First-principles data

compound	symmetry	theory	result
CCrK₃O₇P	No. 11	r²SCAN+U	nearest neighbours (C–O) 1.28 Å; nearest neighbours (P–O) 1.52 Å; nearest neighbours (Cr–O) 2.02 Å; nearest neighbours (K–O) 2.58 Å
Cl₆PtS₂	No. 2	r²SCAN+rVV10	nearest neighbours (S–Cl) 2.03 Å; nearest neighbours (Pt–S) 2.26 Å; nearest neighbours (Pt–Cl) 2.31 Å
Na2Ga2Te3Se	C2	r²SCAN+rVV10	nearest neighbours (Ga–Se) 2.41 Å; nearest neighbours (Ga–Te) 2.61 Å; nearest neighbours (Na–Se) 2.87 Å
Mo₃NbV₈	No. 156	r2SCAN meta-GGA	nearest neighbours (V–V) 2.45 Å; nearest neighbours (V–Mo) 2.85 Å; nearest neighbours (Nb–V) 2.90 Å
CaAu2Ga2	P4/nmm	r2SCAN meta-GGA	nearest neighbours (Au–Ga) 2.51 Å; nearest neighbours (Ca–Au) 3.32 Å
GeHf₄Pt	No. 124	r2SCAN meta-GGA	nearest neighbours (Ge–Ge) 2.70 Å; nearest neighbours (Pt–Pt) 2.70 Å; nearest neighbours (Hf–Pt) 2.82 Å
AlBO₄Sr	No. 56	r2SCAN meta-GGA	nearest neighbours (B–O) 1.36 Å; nearest neighbours (Al–O) 1.75 Å; nearest neighbours (Sr–O) 2.48 Å
CrIr₅Mn₂	No. 55	r2SCAN meta-GGA	nearest neighbours (Cr–Ir) 2.65 Å; nearest neighbours (Mn–Ir) 2.67 Å